DFT results

crystal & symmetry & system & method & remark & result \\
\hline
TiTa$_{3}$ & P4/nmm & - & WC & - & density of states within about 0.2 eV of the Fermi level 1.631 states/eV per atom \\
Se$_{5}$S$_{3}$ & P1 & - & HSE06+D3 & - & volume 30 Å³/atom \\
KY$_{2}$FeO$_{6}$ & R-3 & - & CHGNet 0.3.0+D3(BJ) (machine-learned potential) & - & lowest optical phonon at the zone centre (negative if imaginary) 85.31 cm⁻¹ \\
ScTiPt$_{2}$ & P4/mmm & at the lattice parameters of ScTiNi$_{2}$ & v2-sregTM & - & calculated band gap 0.0 eV \\
Al$_{4}$P$_{3}$As & P-4m2 & biaxially strained by +2% in the (001) plane, cell otherwise fixed & DFT-r2SCAN & - & energy relative to the unstrained cell 9.952 meV/atom; mean in-plane stress, positive in tension 3.645 GPa \\
Sc$_{2}$ZrPdPt$_{2}$ & C2/c & biaxially strained by +2% in the (001) plane, cell otherwise fixed & DFT-r2SCAN & - & lowest optical phonon at the zone centre (negative if imaginary) -50.96 cm⁻¹ \\
K$_{2}$TlInCl$_{8}$ & I-4 & - & DD-r2SCANH & - & calculated smallest direct gap 5.896 eV \\
Zn3InAlSe3S3 & P1 & - & PBEsol+D3(BJ) & doubtful: it includes the strain energy of another functional's geometry & energy of formation -0.7 eV/atom \\
B$_{4}$PAs$_{2}$Sb & Pmm2 & - & DFT-PBEsol & - & volume 14 Å³/atom \\
Ba$_{4}$N$_{2}$HBr & R-3m & - & r2SCAN+D3(BJ)-ATM & - & energy of formation -1.1 eV/atom \\
CaLaIrCu & P3m1 & - & DFT-PBEsol & - & elastic Debye temperature 215.4 K \\
Cs$_{2}$MgPbS$_{4}$ & I-42m & - & PBEsol+D3 & - & elastic Debye temperature 185.6 K \\